At the r2SCAN meta-GGA level, the (010) surface of GaAl2As3 (Pmn21) (12.1 Å film) shows an electron affinity of 4.09 eV.
According to HSE06 hybrid DFT, a (10-11)-cut slab of Au<sub>3</sub>SnBi<sub>3</sub> (about 14 Å thick (on the ordered crystal's own axes), with Pb for the outermost Bi) has a computed band gap of 0.00 eV.
According to LDA (VWN), O substituting for N in ZnPbTi4N2 (P-6m2) (25% O) has a density of states within about 0.4 eV of the Fermi level of 0.626 states/eV per atom.
According to r2SCAN meta-GGA, AuCuSn2 (R-3) has a lattice constant a of 7.372 Å and a lattice constant c of 15.91 Å.
At the r2SCAN+SOC level, a neutral H interstitial in Ba3AlSn2O9 (P-3m1) (30-atom cell, from the pure elements) (remark: doubtful: it includes the strain energy of another functional's geometry) shows a formation energy of -1.70 eV.
According to PBEsol+DMFT, Ag<sub>2</sub>PdCoF<sub>6</sub> (P-1, no. 2) has a computed band gap of 1.10 eV.
According to MACE-MPA-0 (machine-learned potential), RuRh<sub>2</sub>Co<sub>2</sub> (P3m1, no. 156) has an elastic constant C44 of 93.21 GPa and a Poisson's ratio (Hill average) of 0.289.
According to r2SCAN+rVV10, Hf<sub>3</sub>CrAl<sub>2</sub>C<sub>2</sub> (P3m1, no. 156) has a density of states within about 0.4 eV of the Fermi level of 0.345 states/eV per atom, a spin polarisation near the Fermi level of 13.44 % and a largest spin moment on one atom of 2.094 μB.